{"compound": "ZrPtGe", "space_group": "F-43m, no. 216", "system": "Ti_Zr defect, 1/8 substitution", "method": "DFT-PBE", "energy of substitution [eV]": 0.6}
{"compound": "BiSb5Se3Te6", "space_group": "Cm", "method": "PET-OMat-S+D3(BJ) (machine-learned potential)", "bulk modulus B [GPa]": 27}
{"compound": "PbSnTe2", "space_group": "Pmma", "system": "In substituting for Pb, 25% In", "method": "DFT-PBEsol", "mean density of states in a window of roughly ±0.4 eV centred on EF [states/eV per atom]": 0.225}
{"compound": "WSSe", "space_group": "P3m1, no. 156", "system": "2D sheet, 4 monolayers", "method": "HSE03", "remark": "doubtful", "CBM depth below vacuum [eV]": 3.3}
{"compound": "Bi2Sb2SeTe2S3", "system": "2D sheet", "method": "DFT (LDA)", "valence band maximum below the vacuum level [eV]": 5.6}
{"compound": "wurtzite ZnS", "system": "(11-20) surface plane, 11.3 Å thick film", "method": "HSE06@PBE", "calculated band gap Eg [eV]": 3.8, "expt.": "bulk ZnS (2H, P63mc): band gap 3.91 eV (2 K, gap at Gamma)"}
{"compound": "NiAl2O4 spinel", "method": "DFT-PBEsol", "maximum spin magnetic moment on a single atom [μB]": 1.562}
{"compound": "NiAs-type PtBi", "method": "DFT-PBE", "remark": "doubtful", "mean density of states in a window of roughly ±0.4 eV centred on EF [states/eV per atom]": 0.566}
{"compound": "LaLuN2", "space_group": "P4/mmm, no. 123", "system": "(110) surface plane, 7.5 Å thick film", "method": "DFT-PBEsol", "calculated band gap Eg [eV]": 0.0}
{"compound": "chalcopyrite AgInS2", "system": "(110) surface plane, 4.2 Å thick film", "method": "DFT-PBE", "calculated minimum direct energy gap [eV]": 2.117, "expt.": "bulk AgInS2 (chalcopyrite, I-42d): band gap 1.87 eV (300 K)"}
{"compound": "WSeTe", "space_group": "Pnnm, no. 58", "system": "2D sheet, thickness 1 layer", "method": "HSE06@PBE", "calculated band gap Eg [eV]": 1.9}
{"compound": "Li2MgBi", "space_group": "P4/mmm, no. 123", "system": "Pb_Bi defect, 1/8 substitution", "method": "DFT (r2SCAN)", "lattice constant a [angstrom]": 4.354, "lattice constant c [angstrom]": 4.403, "average bond length at the dopant site (12 nearest neighbors) [angstrom]": 3.089, "volume change per atom [%]": -0.095}
{"compound": "SnPtSe4", "space_group": "P-3m1, no. 164", "method": "rVV10", "lattice constant a [angstrom]": 3.883, "lattice constant c [angstrom]": 11.13}
{"compound": "GeBiSbSe4", "space_group": "R3m, no. 160", "method": "rev-vdW-DF2", "remark": "doubtful", "electron effective mass m* [mₑ]": 0.17}
{"compound": "CuO", "space_group": "P42/mmc", "method": "BLYP", "mean density of states in a window of roughly ±0.2 eV centred on EF [states/eV per atom]": 0.550, "mean Fermi velocity ⟨vF⟩ [10⁵ m/s]": 2.988}
{"compound": "Au", "space_group": "Fm-3m, no. 225", "system": "Cu_Au defect, 1/27 substitution", "method": "PET-OMat-S (machine-learned potential)", "energy of substitution [eV]": -0.1}
{"compound": "Sc5InY2N8", "space_group": "Pm", "method": "optB88-vdW", "electron effective mass m* [mₑ]": 0.26}
{"compound": "InB3N4", "space_group": "Pm, no. 6", "method": "DFT-PBEsol", "lattice constant a [angstrom]": 4.552, "b-axis length [angstrom]": 2.650, "lattice constant c [angstrom]": 5.760, "calculated density [g/cc]": 4.888, "⟨dNN⟩ [angstrom]": 1.562, "average nearest-neighbor distance around In (CN = 4) [angstrom]": 2.125}
{"compound": "CdFeCl4", "space_group": "C2/m, no. 12", "method": "rev-vdW-DF2", "heat of formation [eV/atom]": -1.0}
{"compound": "LuTaO4", "space_group": "P2/c, no. 13", "system": "(001) surface plane, 5.2 Å thick film", "method": "PBE+rVV10L", "valence band maximum below the vacuum level [eV]": 6.8}
{"compound": "TiSb2", "space_group": "I4/mcm, no. 140", "system": "(101) surface plane, 10.8 Å thick film", "method": "DFT-PBE", "mean density of states in a window of roughly ±0.2 eV centred on EF [states/eV per atom]": 0.624}
{"compound": "Cd3ZnS2Se2", "space_group": "P3m1, no. 156", "system": "Ag_Zn defect, 1/4 substitution", "method": "DFT-PBE", "calculated largest gap near EF [eV]": 0.747, "calculated occupied-unoccupied gap [eV]": 0.000}
{"compound": "Sb2Te3", "system": "Bi_Te defect (6-fold site) in a sheet, in-plane strain εxx = εyy = -0.5%, 4.76% Bi", "method": "PW91", "calculated largest gap near EF [eV]": 0.686, "calculated occupied-unoccupied gap [eV]": 0.000}
{"compound": "δ-WN", "space_group": "P-6m2", "system": "O substituting for N, under +0.8% of biaxial strain in the (0001) plane, 25% O", "method": "revPBE", "mean density of states in a window of roughly ±0.4 eV centred on EF [states/eV per atom]": 0.480}